Relaxed structures from a DFT study of interstitial B at the coincidence interface of tetragonal MoSi2(110) with Ru(0001)

They can include metastable forms and reference structures, such as a clean host or a free molecule. Learned potentials proposed many of the starting structures, and made any amorphous part.

A periodic cell (BMo42Ru76Si84), relaxed in r2SCAN with the first 40 atoms held:
203
Lattice="11.2827 3.9183 0 2.2264 11.755 0 -0.1415 0.4858 22.0889" pbc="T T T"
Ru 4.517 6.763 18.339
Ru 7.718 11.385 18.328
Ru 2.118 11.882 18.348
Ru 8.414 4.146 18.404
Ru 5.794 4.339 18.433
Ru 3.049 4.601 18.406
Ru 10.044 6.391 18.44
Ru 10.327 11.201 18.42
Ru 9.198 13.716 18.431
Ru 4.152 2.087 18.53
Ru 1.459 2.294 18.458
Ru 1.868 7.049 18.457
Ru 11.603 8.72 18.48
Ru 8.821 8.961 18.473
Ru 7.291 6.722 18.571
Ru 6.128 9.218 18.63
Ru 3.401 9.275 18.559
Ru 4.854 11.588 18.589
Ru 11.992 13.379 18.613
Si 0.218 2.161 20.59
Si 4.746 4.825 20.564
Si 9.343 4.796 20.554
Si 2.537 6.048 20.6
Si 4.74 10 20.601
Si 9.266 10.03 20.606
Si 9.257 12.56 20.561
Mo 2.497 3.477 20.746
Mo 4.809 7.426 20.72
Si 2.464 8.647 20.668
Si 7.117 8.63 20.689
Mo 2.495 11.251 20.725
Mo 6.958 11.342 20.727
Mo 11.532 11.267 20.733
Si 4.717 12.712 20.682
Si 4.84 2.19 20.785
Mo 7.038 3.479 20.784
Si 7.064 5.976 20.786
Mo 9.29 7.379 20.767
Si 11.446 14.008 20.783
Si 11.501 8.676 20.881
Si 3.788 6.266 0.833
Si 6.012 10.175 0.838
Si 3.744 11.467 0.844
Si 8.254 11.477 0.838
Si 1.516 2.337 0.866
Si 6.059 2.349 0.893
Si 3.774 3.642 0.856
Si 8.302 3.639 0.862
Mo 10.558 4.941 0.885
Mo 1.528 4.954 0.88
Mo 6.028 4.955 0.884
Si 8.303 6.256 0.88
Si 10.516 7.547 0.915
Si 1.5 7.553 0.86
Si 6.028 7.563 0.861
Mo 3.769 8.858 0.864
Mo 8.272 8.88 0.869
Si 10.539 10.177 0.856
Mo 5.997 12.79 0.871
Mo 10.526 12.766 0.876
Si 12.802 14.088 0.872
Si 0.377 1.679 3.124
Mo 2.641 2.997 3.131
Mo 7.163 2.995 3.131
Si 4.906 4.31 3.13
Si 9.432 4.308 3.124
Si 2.629 5.604 3.135
Si 7.139 5.603 3.123
Mo 4.891 6.914 3.131
Mo 9.406 6.916 3.139
Si 2.643 8.225 3.116
Si 7.155 8.231 3.119
Si 11.68 8.229 3.135
Si 4.872 9.518 3.117
Si 9.389 9.524 3.124
Mo 2.623 10.828 3.13
Mo 7.135 10.834 3.126
Mo 11.656 10.83 3.132
Si 4.881 12.142 3.12
Si 9.401 12.141 3.122
Si 7.114 13.438 3.124
Si 11.637 13.432 3.118
Si 1.516 2.357 5.396
Si 6.04 2.362 5.378
Si 3.744 3.651 5.392
Si 8.279 3.656 5.374
Mo 1.499 4.964 5.39
Mo 6.018 4.964 5.382
Mo 10.54 4.96 5.387
Si 3.761 6.273 5.383
Si 8.287 6.271 5.393
Si 1.483 7.566 5.388
Si 5.994 7.564 5.384
Si 10.519 7.564 5.4
Mo 3.749 8.877 5.386
Mo 8.268 8.877 5.38
Si 6.014 10.193 5.388
Si 10.534 10.192 5.393
Si 3.732 11.485 5.386
Si 8.243 11.483 5.381
Mo 5.989 12.799 5.373
Mo 10.512 12.8 5.379
Si 12.788 14.11 5.383
Mo 2.62 3.014 7.646
Mo 7.156 3.032 7.618
Si 4.883 4.331 7.639
Mo 4.866 6.917 7.642
Si 7.162 8.244 7.608
Si 9.372 9.538 7.647
Mo 2.622 10.837 7.647
Mo 11.639 10.843 7.644
Mo 7.117 10.851 7.624
Si 9.367 12.162 7.641
Si 7.076 13.438 7.579
Si 11.626 13.447 7.61
Si 0.381 1.7 7.676
Si 9.428 4.319 7.674
Si 2.598 5.61 7.687
Si 7.141 5.619 7.658
Mo 9.405 6.915 7.65
Si 2.619 8.232 7.665
Si 11.644 8.232 7.661
Si 4.876 9.534 7.651
Si 4.866 12.156 7.669
Si 5.929 2.396 9.649
Si 6.035 7.606 9.739
Mo 8.246 8.891 9.847
Mo 10.491 12.816 9.813
Si 12.704 14.082 9.844
Si 3.748 3.733 9.947
Mo 1.443 4.927 9.891
Mo 10.585 4.938 9.879
Mo 6.007 5.004 9.874
Si 10.424 7.641 9.937
Mo 3.767 8.875 9.867
Si 10.468 10.314 9.851
Si 3.762 11.386 9.93
Mo 5.984 12.863 9.868
Si 1.512 2.349 10.003
Si 8.299 3.74 10.049
Si 3.723 6.305 10.021
Si 8.272 6.254 10.006
Si 6.033 10.192 10.034
Si 1.533 7.517 10.051
Si 8.16 11.488 10.05
B 9.182 13.63 11.282
Ru 5.455 2.929 12.019
Ru 11.432 7.022 11.988
Ru 10.291 9.493 12.026
Ru 3.65 12.491 12.022
Ru 2.841 3.053 12.054
Ru 5.961 7.507 12.144
Ru 2.146 10.228 12.09
Ru 7.235 5.062 12.196
Ru 4.4 5.317 12.169
Ru 8.736 7.278 12.151
Ru 3.231 7.731 12.22
Ru 7.509 9.829 12.189
Ru 4.834 10.016 12.173
Ru 11.799 11.885 12.192
Ru 10.766 14.363 12.222
Ru 9.857 4.869 12.291
Ru 1.76 5.564 12.285
Ru 9.133 11.892 12.25
Ru 6.382 12.183 12.252
Ru 4.212 2.098 14.226
Ru 11.584 8.685 14.244
Ru 2.194 11.794 14.245
Ru 1.484 2.307 14.25
Ru 8.461 4.153 14.342
Ru 5.784 4.348 14.262
Ru 3.006 4.551 14.266
Ru 10.056 6.47 14.261
Ru 7.303 6.661 14.254
Ru 4.573 6.851 14.255
Ru 8.846 8.902 14.275
Ru 6.094 9.109 14.255
Ru 3.388 9.332 14.288
Ru 10.434 11.098 14.272
Ru 7.654 11.366 14.333
Ru 4.903 11.595 14.27
Ru 11.985 13.433 14.28
Ru 9.167 13.685 14.264
Ru 1.838 7.08 14.355
Ru 2.907 2.986 16.341
Ru 9.905 4.869 16.289
Ru 4.458 5.229 16.274
Ru 9.105 12.087 16.281
Ru 5.6 2.78 16.37
Ru 7.169 5.123 16.397
Ru 1.716 5.474 16.382
Ru 11.474 7.12 16.376
Ru 8.726 7.334 16.358
Ru 5.992 7.548 16.391
Ru 3.278 7.77 16.363
Ru 10.262 9.568 16.383
Ru 7.51 9.771 16.362
Ru 4.799 10.011 16.376
Ru 2.081 10.224 16.385
Ru 11.798 11.869 16.375
Ru 6.316 12.279 16.39
Ru 3.609 12.478 16.351
Ru 10.653 14.3 16.374

A periodic cell (BMo42Ru76Si84), relaxed in r2SCAN with the first 40 atoms held:
203
Lattice="11.2827 3.9183 0 2.2264 11.755 0 -0.1415 0.4858 22.0889" pbc="T T T"
Ru 4.517 6.763 18.339
Ru 7.718 11.385 18.328
Ru 2.118 11.882 18.348
Ru 8.414 4.146 18.404
Ru 5.794 4.339 18.433
Ru 3.049 4.601 18.406
Ru 10.044 6.391 18.44
Ru 10.327 11.201 18.42
Ru 9.198 13.716 18.431
Ru 4.152 2.087 18.53
Ru 1.459 2.294 18.458
Ru 1.868 7.049 18.457
Ru 11.603 8.72 18.48
Ru 8.821 8.961 18.473
Ru 7.291 6.722 18.571
Ru 6.128 9.218 18.63
Ru 3.401 9.275 18.559
Ru 4.854 11.588 18.589
Ru 11.992 13.379 18.613
Si 0.218 2.161 20.59
Si 4.746 4.825 20.564
Si 9.343 4.796 20.554
Si 2.537 6.048 20.6
Si 4.74 10 20.601
Si 9.266 10.03 20.606
Si 9.257 12.56 20.561
Mo 2.497 3.477 20.746
Mo 4.809 7.426 20.72
Si 2.464 8.647 20.668
Si 7.117 8.63 20.689
Mo 2.495 11.251 20.725
Mo 6.958 11.342 20.727
Mo 11.532 11.267 20.733
Si 4.717 12.712 20.682
Si 4.84 2.19 20.785
Mo 7.038 3.479 20.784
Si 7.064 5.976 20.786
Mo 9.29 7.379 20.767
Si 11.446 14.008 20.783
Si 11.501 8.676 20.881
Si 3.813 6.243 0.831
Si 6.038 10.153 0.84
Si 3.77 11.444 0.844
Si 8.279 11.454 0.839
Si 1.541 2.312 0.865
Si 6.084 2.324 0.896
Si 3.8 3.618 0.854
Si 8.326 3.614 0.863
Mo 1.553 4.932 0.875
Mo 6.052 4.931 0.883
Mo 10.582 4.917 0.883
Si 8.327 6.23 0.879
Si 1.526 7.531 0.858
Si 6.053 7.541 0.859
Si 10.54 7.521 0.911
Mo 3.795 8.837 0.862
Mo 8.297 8.857 0.865
Si 10.563 10.153 0.856
Mo 10.551 12.742 0.875
Mo 6.023 12.767 0.872
Si 12.826 14.064 0.872
Si 0.425 1.631 3.12
Mo 7.211 2.948 3.133
Mo 2.691 2.951 3.127
Si 4.955 4.262 3.13
Si 9.477 4.258 3.126
Si 2.681 5.56 3.123
Si 7.186 5.555 3.121
Mo 4.941 6.87 3.124
Mo 9.452 6.869 3.132
Si 2.692 8.181 3.114
Si 7.202 8.186 3.116
Si 11.727 8.182 3.123
Si 4.921 9.475 3.116
Si 9.436 9.48 3.12
Mo 2.671 10.783 3.128
Mo 7.184 10.788 3.126
Mo 11.704 10.785 3.127
Si 4.933 12.097 3.128
Si 9.447 12.096 3.127
Si 7.164 13.392 3.13
Si 11.684 13.387 3.119
Si 1.592 2.285 5.387
Si 6.108 2.292 5.399
Si 3.824 3.581 5.391
Si 8.342 3.582 5.39
Mo 1.573 4.895 5.365
Mo 6.09 4.896 5.379
Mo 10.608 4.888 5.38
Si 3.839 6.21 5.367
Si 8.351 6.199 5.38
Si 1.556 7.502 5.377
Si 6.067 7.503 5.378
Si 10.587 7.493 5.38
Mo 3.819 8.815 5.381
Mo 8.336 8.813 5.373
Si 6.085 10.131 5.393
Si 10.605 10.126 5.386
Si 3.805 11.418 5.387
Si 8.312 11.42 5.39
Mo 6.069 12.729 5.382
Mo 10.581 12.731 5.381
Si 12.855 14.042 5.387
Mo 2.729 2.909 7.622
Mo 7.241 2.932 7.647
Si 2.723 5.535 7.607
Mo 4.966 6.845 7.627
Mo 9.488 6.823 7.615
Si 11.75 8.136 7.602
Si 7.248 8.161 7.61
Si 9.462 9.443 7.628
Mo 7.204 10.766 7.644
Mo 11.739 10.752 7.619
Si 11.702 13.35 7.622
Si 0.472 1.604 7.657
Si 4.986 4.237 7.656
Si 9.506 4.225 7.668
Si 7.228 5.53 7.656
Si 2.708 8.147 7.663
Si 4.964 9.452 7.655
Mo 2.71 10.752 7.65
Si 4.966 12.075 7.676
Si 9.466 12.064 7.658
Si 7.198 13.374 7.657
Mo 1.652 4.793 9.725
Si 6.153 7.476 9.752
Si 10.556 7.469 9.794
Si 10.55 10.167 9.805
Mo 10.608 12.68 9.842
Si 12.801 13.973 9.808
Si 3.931 3.6 9.943
Mo 10.666 4.84 9.874
Mo 6.122 4.914 9.864
Mo 3.853 8.779 9.876
Mo 8.374 8.792 9.85
Si 3.856 11.318 9.95
Mo 6.089 12.768 9.893
Si 8.443 13.916 9.873
Si 1.624 2.238 9.982
Si 8.381 3.624 10.029
Si 3.818 6.21 9.96
Si 6.122 10.098 10.027
Si 8.369 6.148 10.053
Si 1.605 7.424 10.091
Si 8.296 11.355 10.053
B 11.438 8.891 11.169
Ru 5.512 2.886 11.963
Ru 11.38 7.004 11.995
Ru 3.624 12.498 12.03
Ru 2.864 3.053 12.051
Ru 4.384 5.295 12.139
Ru 5.902 7.569 12.143
Ru 2.086 10.259 12.09
Ru 7.202 5.073 12.209
Ru 8.669 7.309 12.177
Ru 3.203 7.754 12.219
Ru 10.029 9.725 12.222
Ru 7.437 9.864 12.185
Ru 4.771 10.047 12.159
Ru 11.74 11.937 12.212
Ru 9.083 12.162 12.209
Ru 10.561 14.303 12.18
Ru 9.783 4.882 12.26
Ru 1.761 5.587 12.286
Ru 6.341 12.226 12.297
Ru 1.466 2.339 14.239
Ru 10.031 6.481 14.242
Ru 4.537 6.85 14.245
Ru 2.151 11.823 14.232
Ru 4.181 2.118 14.254
Ru 8.43 4.161 14.338
Ru 5.753 4.378 14.271
Ru 2.983 4.555 14.255
Ru 7.257 6.681 14.265
Ru 1.792 7.109 14.341
Ru 11.526 8.72 14.262
Ru 8.774 8.903 14.318
Ru 6.053 9.132 14.259
Ru 3.347 9.353 14.267
Ru 10.361 11.211 14.278
Ru 7.627 11.39 14.335
Ru 4.869 11.611 14.284
Ru 11.938 13.485 14.262
Ru 9.114 13.731 14.262
Ru 9.889 4.88 16.288
Ru 4.433 5.243 16.274
Ru 9.076 12.122 16.293
Ru 3.583 12.496 16.344
Ru 5.583 2.797 16.372
Ru 2.88 3.005 16.352
Ru 7.154 5.128 16.389
Ru 1.699 5.488 16.373
Ru 11.448 7.132 16.378
Ru 8.712 7.332 16.375
Ru 5.967 7.56 16.393
Ru 3.256 7.78 16.352
Ru 10.236 9.599 16.383
Ru 7.477 9.784 16.371
Ru 4.771 10.02 16.372
Ru 2.059 10.238 16.38
Ru 11.777 11.896 16.371
Ru 6.302 12.286 16.385
Ru 10.63 14.312 16.375

A slab (BMo42Ru76Si84), relaxed in r2SCAN with the first 40 atoms held:
203
Lattice="11.2827 3.9183 0 2.2264 11.755 0 0 0 32.8" pbc="T T F"
Ru 11.174 4.045 12.641
Ru 4.517 6.763 12.632
Ru 7.718 11.385 12.621
Ru 8.414 4.146 12.697
Ru 5.794 4.339 12.726
Ru 3.049 4.601 12.699
Ru 10.044 6.391 12.733
Ru 10.327 11.201 12.713
Ru 9.198 13.716 12.724
Ru 4.152 2.087 12.823
Ru 1.459 2.294 12.751
Ru 1.868 7.049 12.75
Ru 11.603 8.72 12.773
Ru 8.821 8.961 12.766
Ru 7.291 6.722 12.864
Ru 6.128 9.218 12.923
Ru 3.401 9.275 12.852
Ru 4.854 11.588 12.882
Ru 11.992 13.379 12.906
Si 9.343 4.796 14.847
Si 4.746 4.825 14.857
Si 2.537 6.048 14.893
Si 11.501 6.079 14.883
Si 4.74 10 14.894
Si 9.266 10.03 14.899
Si 9.257 12.56 14.854
Si 2.491 0.957 14.975
Mo 2.497 3.477 15.039
Mo 4.809 7.426 15.013
Si 2.464 8.647 14.961
Si 7.117 8.63 14.982
Mo 2.495 11.251 15.018
Mo 6.958 11.342 15.02
Mo 11.532 11.267 15.026
Si 4.84 2.19 15.078
Mo 7.038 3.479 15.077
Si 7.064 5.976 15.079
Mo 9.29 7.379 15.06
Si 11.446 14.008 15.076
Si 11.501 8.676 15.174
B 9.182 13.658 5.403
Ru 5.54 2.864 6.446
Ru 1.365 0.732 6.513
Ru 2.905 2.986 6.503
Ru 9.906 4.871 6.519
Ru 7.194 5.118 6.509
Ru 4.445 5.271 6.512
Ru 1.71 5.474 6.506
Ru 11.455 7.129 6.504
Ru 8.72 7.331 6.511
Ru 5.983 7.533 6.513
Ru 3.25 7.758 6.513
Ru 10.271 9.601 6.505
Ru 7.515 9.804 6.51
Ru 4.802 10.014 6.501
Ru 2.07 10.214 6.506
Ru 11.846 11.841 6.505
Ru 9.057 11.959 6.464
Ru 6.283 12.259 6.509
Ru 10.718 14.401 6.451
Ru 4.21 2.088 8.539
Ru 1.473 2.311 8.545
Ru 11.229 3.952 8.538
Ru 8.466 4.17 8.548
Ru 5.778 4.374 8.538
Ru 3.005 4.57 8.528
Ru 10.031 6.462 8.535
Ru 7.294 6.663 8.55
Ru 4.563 6.861 8.539
Ru 1.832 7.056 8.544
Ru 11.57 8.704 8.53
Ru 8.836 8.913 8.542
Ru 6.091 9.115 8.546
Ru 3.375 9.339 8.538
Ru 10.402 11.173 8.528
Ru 7.613 11.383 8.539
Ru 4.901 11.585 8.54
Ru 11.931 13.439 8.544
Ru 9.179 13.676 8.531
Ru 2.903 2.998 10.627
Ru 9.894 4.867 10.577
Ru 4.45 5.238 10.569
Ru 3.257 7.771 10.643
Ru 7.506 9.788 10.647
Ru 11.799 11.871 10.65
Ru 9.085 12.091 10.562
Ru 1.381 0.716 10.65
Ru 5.612 2.782 10.658
Ru 7.179 5.112 10.678
Ru 1.714 5.488 10.667
Ru 11.459 7.131 10.673
Ru 8.72 7.342 10.65
Ru 5.987 7.552 10.674
Ru 10.256 9.595 10.672
Ru 4.79 10.016 10.662
Ru 2.06 10.215 10.674
Ru 6.319 12.282 10.682
Ru 10.641 14.31 10.659
Si 3.642 4.119 17.242
Si 8.168 4.116 17.25
Si 3.656 6.744 17.22
Si 5.895 8.04 17.247
Si 5.88 10.653 17.226
Si 10.406 10.654 17.244
Si 3.611 11.944 17.231
Si 12.65 11.949 17.246
Si 8.121 11.955 17.226
Mo 3.638 1.513 17.258
Si 1.383 2.814 17.252
Si 5.927 2.826 17.282
Mo 1.395 5.431 17.266
Mo 5.894 5.432 17.271
Mo 10.424 5.418 17.274
Si 8.169 6.733 17.267
Si 10.382 8.024 17.3
Mo 3.637 9.337 17.251
Mo 8.139 9.358 17.256
Mo 10.394 13.243 17.263
Si 12.668 14.566 17.259
Si 4.765 2.153 19.518
Mo 2.517 3.467 19.522
Mo 7.037 3.464 19.525
Si 4.781 4.779 19.523
Si 9.302 4.776 19.517
Si 2.507 6.075 19.526
Si 7.015 6.072 19.516
Si 11.534 6.067 19.513
Mo 4.766 7.384 19.522
Mo 9.28 7.386 19.529
Si 2.517 8.694 19.507
Si 7.029 8.702 19.512
Si 11.554 8.699 19.522
Si 4.748 9.989 19.507
Si 9.262 9.994 19.518
Mo 2.497 11.299 19.521
Mo 7.011 11.305 19.518
Mo 11.531 11.299 19.522
Si 4.758 12.612 19.518
Si 9.276 12.611 19.519
Si 11.512 13.902 19.511
Mo 3.651 1.506 21.779
Si 1.397 2.816 21.781
Si 5.915 2.815 21.782
Si 3.638 4.114 21.783
Si 8.156 4.114 21.785
Mo 1.384 5.425 21.781
Mo 5.901 5.423 21.781
Mo 10.417 5.425 21.779
Si 3.647 6.736 21.783
Si 8.161 6.734 21.786
Si 5.885 8.033 21.779
Si 10.403 8.033 21.785
Mo 3.631 9.343 21.777
Mo 8.148 9.343 21.779
Si 5.892 10.653 21.778
Si 10.411 10.653 21.782
Si 3.616 11.949 21.782
Si 8.131 11.95 21.78
Si 12.652 11.951 21.78
Mo 10.396 13.26 21.779
Si 12.659 14.57 21.779
Mo 2.518 3.465 24.026
Mo 7.035 3.465 24.026
Mo 4.766 7.383 24.026
Mo 9.283 7.383 24.026
Mo 2.496 11.302 24.024
Mo 7.013 11.302 24.025
Mo 11.531 11.302 24.025
Si 4.763 2.149 24.064
Si 4.789 4.781 24.065
Si 9.307 4.78 24.065
Si 2.494 6.068 24.065
Si 7.011 6.067 24.067
Si 11.529 6.067 24.065
Si 2.52 8.699 24.063
Si 7.037 8.7 24.064
Si 11.555 8.7 24.066
Si 4.742 9.986 24.063
Si 9.259 9.986 24.064
Si 4.767 12.617 24.064
Si 9.285 12.617 24.064
Si 11.508 13.904 24.064
Mo 3.652 1.505 26.219
Mo 1.383 5.425 26.22
Mo 5.9 5.424 26.22
Mo 10.418 5.424 26.22
Mo 3.631 9.343 26.218
Mo 8.148 9.343 26.219
Mo 10.396 13.26 26.219
Si 1.419 2.828 26.299
Si 5.936 2.827 26.299
Si 3.617 4.102 26.299
Si 8.134 4.101 26.299
Si 3.666 6.747 26.298
Si 8.184 6.747 26.299
Si 5.865 8.02 26.299
Si 10.382 8.021 26.299
Si 5.914 10.664 26.297
Si 10.432 10.665 26.298
Si 3.596 11.938 26.298
Si 8.113 11.939 26.297
Si 12.63 11.939 26.298
Si 12.68 14.583 26.298

A slab (BMo42Ru76Si84), relaxed in r2SCAN with the first 40 atoms held:
203
Lattice="11.2827 3.9183 0 2.2264 11.755 0 0 0 32.8" pbc="T T F"
Ru 11.174 4.045 12.641
Ru 4.517 6.763 12.632
Ru 7.718 11.385 12.621
Ru 8.414 4.146 12.697
Ru 5.794 4.339 12.726
Ru 3.049 4.601 12.699
Ru 10.044 6.391 12.733
Ru 10.327 11.201 12.713
Ru 9.198 13.716 12.724
Ru 4.152 2.087 12.823
Ru 1.459 2.294 12.751
Ru 1.868 7.049 12.75
Ru 11.603 8.72 12.773
Ru 8.821 8.961 12.766
Ru 7.291 6.722 12.864
Ru 6.128 9.218 12.923
Ru 3.401 9.275 12.852
Ru 4.854 11.588 12.882
Ru 11.992 13.379 12.906
Si 9.343 4.796 14.847
Si 4.746 4.825 14.857
Si 2.537 6.048 14.893
Si 11.501 6.079 14.883
Si 4.74 10 14.894
Si 9.266 10.03 14.899
Si 9.257 12.56 14.854
Si 2.491 0.957 14.975
Mo 2.497 3.477 15.039
Mo 4.809 7.426 15.013
Si 2.464 8.647 14.961
Si 7.117 8.63 14.982
Mo 2.495 11.251 15.018
Mo 6.958 11.342 15.02
Mo 11.532 11.267 15.026
Si 4.84 2.19 15.078
Mo 7.038 3.479 15.077
Si 7.064 5.976 15.079
Mo 9.29 7.379 15.06
Si 11.446 14.008 15.076
Si 11.501 8.676 15.174
B 8.933 10.494 5.3
Ru 10.331 9.571 6.429
Ru 7.446 9.775 6.435
Ru 9.098 12.149 6.445
Ru 1.383 0.723 6.513
Ru 5.623 2.794 6.509
Ru 2.92 2.994 6.508
Ru 9.911 4.878 6.519
Ru 7.192 5.077 6.514
Ru 4.45 5.259 6.514
Ru 1.719 5.49 6.508
Ru 11.449 7.123 6.511
Ru 8.711 7.292 6.504
Ru 5.997 7.529 6.515
Ru 3.254 7.752 6.516
Ru 4.793 10.024 6.505
Ru 2.047 10.218 6.512
Ru 11.836 11.889 6.503
Ru 6.304 12.3 6.504
Ru 10.624 14.335 6.511
Ru 4.213 2.103 8.541
Ru 1.478 2.309 8.543
Ru 11.229 3.956 8.537
Ru 8.483 4.164 8.549
Ru 5.768 4.368 8.542
Ru 3.008 4.575 8.528
Ru 10.033 6.46 8.534
Ru 7.293 6.658 8.548
Ru 4.569 6.855 8.537
Ru 1.832 7.058 8.543
Ru 8.834 8.914 8.524
Ru 3.368 9.34 8.536
Ru 10.392 11.171 8.511
Ru 7.629 11.384 8.52
Ru 4.91 11.582 8.54
Ru 11.587 8.695 8.564
Ru 6.07 9.11 8.583
Ru 11.923 13.452 8.551
Ru 9.183 13.698 8.576
Ru 1.386 0.714 10.648
Ru 2.905 2.998 10.632
Ru 9.897 4.873 10.581
Ru 4.451 5.241 10.573
Ru 8.721 7.343 10.644
Ru 3.258 7.77 10.641
Ru 7.51 9.793 10.636
Ru 11.798 11.867 10.636
Ru 9.088 12.087 10.56
Ru 5.606 2.781 10.668
Ru 7.181 5.117 10.667
Ru 1.714 5.494 10.668
Ru 11.457 7.128 10.677
Ru 5.993 7.546 10.675
Ru 10.254 9.594 10.662
Ru 4.786 10.02 10.666
Ru 2.062 10.215 10.677
Ru 6.322 12.278 10.667
Ru 10.65 14.31 10.67
Si 3.641 4.119 17.243
Si 8.167 4.117 17.249
Si 3.655 6.745 17.22
Si 5.894 8.041 17.247
Si 5.88 10.654 17.226
Si 10.405 10.655 17.244
Si 3.61 11.945 17.231
Si 12.649 11.95 17.246
Si 8.12 11.956 17.226
Mo 3.637 1.514 17.259
Si 1.382 2.815 17.253
Si 5.926 2.827 17.281
Mo 1.394 5.432 17.266
Mo 5.893 5.433 17.271
Mo 10.423 5.419 17.274
Si 8.168 6.734 17.267
Si 10.38 8.025 17.3
Mo 3.636 9.338 17.251
Mo 8.138 9.358 17.257
Mo 10.393 13.243 17.264
Si 12.667 14.566 17.259
Si 4.763 2.154 19.518
Mo 2.515 3.468 19.522
Mo 7.035 3.465 19.525
Si 4.779 4.78 19.522
Si 9.301 4.776 19.517
Si 2.505 6.076 19.526
Si 7.013 6.073 19.516
Si 11.532 6.068 19.514
Mo 4.764 7.385 19.522
Mo 9.278 7.387 19.529
Si 2.515 8.695 19.508
Si 7.027 8.702 19.512
Si 11.552 8.7 19.522
Si 4.746 9.99 19.507
Si 9.261 9.995 19.519
Mo 2.495 11.299 19.521
Mo 7.009 11.306 19.518
Mo 11.53 11.3 19.523
Si 4.756 12.613 19.518
Si 9.274 12.612 19.519
Si 11.51 13.903 19.511
Mo 3.648 1.507 21.779
Si 1.395 2.817 21.781
Si 5.912 2.816 21.782
Si 3.635 4.115 21.783
Si 8.154 4.115 21.784
Mo 1.381 5.426 21.781
Mo 5.898 5.424 21.781
Mo 10.415 5.426 21.779
Si 3.645 6.738 21.782
Si 8.158 6.735 21.786
Si 5.883 8.034 21.779
Si 10.401 8.034 21.785
Mo 3.629 9.344 21.777
Mo 8.145 9.344 21.779
Si 5.89 10.654 21.778
Si 10.408 10.654 21.782
Si 3.613 11.95 21.782
Si 8.129 11.951 21.779
Si 12.65 11.952 21.78
Mo 10.393 13.261 21.779
Si 12.657 14.571 21.779
Mo 2.515 3.466 24.026
Mo 7.032 3.466 24.026
Mo 4.764 7.384 24.026
Mo 9.28 7.384 24.027
Mo 2.493 11.303 24.025
Mo 7.01 11.303 24.025
Mo 11.528 11.303 24.025
Si 4.76 2.15 24.064
Si 4.787 4.782 24.065
Si 9.304 4.781 24.065
Si 2.492 6.069 24.065
Si 7.009 6.069 24.066
Si 11.526 6.069 24.065
Si 2.517 8.7 24.063
Si 7.034 8.7 24.064
Si 11.552 8.7 24.066
Si 4.739 9.987 24.063
Si 9.256 9.987 24.064
Si 4.765 12.618 24.064
Si 9.282 12.618 24.063
Si 11.505 13.905 24.064
Mo 3.649 1.506 26.219
Mo 1.38 5.426 26.22
Mo 5.897 5.425 26.22
Mo 10.415 5.425 26.22
Mo 3.628 9.344 26.218
Mo 8.146 9.344 26.219
Mo 10.393 13.261 26.219
Si 1.416 2.829 26.299
Si 5.933 2.828 26.299
Si 3.614 4.103 26.299
Si 8.131 4.103 26.299
Si 3.664 6.748 26.298
Si 8.181 6.747 26.3
Si 5.862 8.022 26.298
Si 10.38 8.021 26.299
Si 5.911 10.665 26.297
Si 10.429 10.666 26.298
Si 3.593 11.94 26.297
Si 8.11 11.94 26.297
Si 12.628 11.94 26.298
Si 12.677 14.584 26.298
